Computed values

| formula | symmetry | method | calculated bandgap [eV] |
|---|---|---|---|
| tetragonal InNi2Zr2 | P4/mbm, tetragonal | DFT-PBE | 0.0 |